CaZrO3(100) (Pnma) on TlBr(110) (Pm-3m); r2SCAN+rVV10; work of separation 0.887 J/m²; shortest distance across 2.55 Å; interface dipole 0.0797 eV
Ca2HfSnO6 (space group #14); r²SCAN; theoretical band gap 5.10 eV
PtGe(011) (Pnma) on PtSi(011) (Pnma); r2SCAN+rVV10; work of separation 2.73 J/m²; shortest distance across 2.45 Å; contact potential -0.103 eV
SrS(100) (Fm-3m) on PbTe(100) (Fm-3m); r2SCAN+rVV10; work of separation 0.406 J/m²; shortest distance across 2.96 Å; interface dipole -0.570 eV
NiAs on top of BeTe(001); r²SCAN; interface energy 1.06 J/m²
Fm-3m KBr(100) on Fm-3m Mg2Sn(110); r2SCAN+rVV10; work of separation 0.363 J/m²; shortest distance across 2.76 Å; interface dipole -2.13 eV
TmNi2OsBe2 (space group #65); LDA; density 11.35 g/cm³; energy above competing phases 50 meV/atom; states at Fermi level 0.66 per eV per atom
Tl2Ge2O7 (space group #92); r²SCAN; net magnetic moment 0.00 μB/atom